First-principles data

crystal; space group; system; theory; remark; result; observed
PuGa; R-3m; -; DFT-LDA; "not the ground state; doubtful: it relaxed to a cell whose proportions differ from the given one's by over 8%"; lowest zone-centre optic mode frequency (negative when imaginary) 91.96 1/cm; -
Ir4CoAl5; P4/mmm; -; mBEEF; -; magnetic moment per atom 0.05 Bohr magnetons per atom; -
TiMnPtIn; F-43m; on the lattice of TiMnPtAl; WC; -; calculated energy band gap 0.00 eV; -
Y3AlO6; R-3; under 9 GPa pressure; optB86b-vdW; doubtful: it includes the strain energy of another functional's geometry; ΔH relative to R3 -49.76 meV atom⁻¹; -
Si; P43212; -; SevenNet-0 (machine-learned potential); -; compression modulus 47 GPa; Si (cubic diamond, Fd-3m): bulk modulus 98 GPa (298 K)
Ni7CuN2; P4/mmm; on the lattice of Mn7CuN2; DFT (PBEsol); -; magnetic moment per atom 0.20 Bohr magnetons per atom; -
MgHg2F6; P-31m; -; DFT (PBEsol); -; electron effective mass m* 0.42 mₑ; -
AuHgGa2; Cmcm; -; DFT (PBEsol); -; V/N 19.1 Å^3/atom; -
C8H6N2O2Te4; P-1; -; vdW-DF3-opt2; -; density of states N(E) averaged over approximately E_F ± 0.4 eV 0.099 states/eV per atom; -
InAlB2As4; I-42m; -; DFT-LDA; -; calculated energy band gap 0.37 eV; -
hexagonal CsNiF3; -; ferromagnetic; PBEsol+U; -; magnetic moment per atom 0.40 Bohr magnetons per atom; CsNiF3 (phase not stated): saturation moment per atom 0.12 μB (4.2 K, not the form ordering near 2.7 K)
D03 Ni3Sn; -; -; SevenNet-l3i5 (machine-learned potential); doubtful: the cell is unstable against strain in DFT; "second-order elastic constant C11 141.9 GPa; second-order elastic constant C12 175.2 GPa; second-order elastic constant C44 81.74 GPa"; -
TaNbFe4; P-3m1; -; MACE-MPA-0 (machine-learned potential); without LO-TO splitting; maximum zone-center phonon frequency (no LO-TO splitting) 273 1/cm; -
Rb2SiF6; Fm-3m; -; PBE0@PBE; -; calculated energy band gap 10.37 eV; -
Sc6CuTeSe; P-62m; -; r2SCAN meta-GGA; -; "density of states N(E) averaged over approximately E_F ± 0.4 eV 1.012 states/eV per atom; energy relative to the P-6 ordering 1.895 meV atom⁻¹"; -
CoPd2; C2/m; without spin polarization; HSE06 hybrid DFT; doubtful: it includes the strain energy of another functional's geometry; energy difference ΔE relative to the calculation started from ferromagnetic (FM) order 2117 meV per Co atom; -